First-principles data

trigonal dizirconium carbide (space group P-3m1, no. 164) by RPA on RPBE's orbitals, for r2SCAN+rVV10's lowest face -> surface energy in the random phase approximation 1.48 J m⁻²
zinc blende beryllium monosulfide by RPA on RPBE's orbitals, for r2SCAN's lowest face -> surface energy in the random phase approximation 0.80 J m⁻²
cubic thorium monosilicide (space group Fm-3m, no. 225) by RPA on RPBE's orbitals, for r2SCAN+rVV10's lowest face -> surface energy in the random phase approximation 1.23 J m⁻²
cubic Al2NiLi (space group Fm-3m, no. 225) by RPA on RPBE's orbitals, for r2SCAN's lowest face -> surface energy in the random phase approximation 1.41 J m⁻²
rhombohedral AlBiO3 by RPA on RPBE's orbitals, for r2SCAN+rVV10's lowest face -> surface energy in the random phase approximation 0.87 J m⁻²
ilmenite-type magnesium metastannate by RPA on RPBE's orbitals, for r2SCAN's lowest face -> surface energy in the random phase approximation 1.08 J m⁻²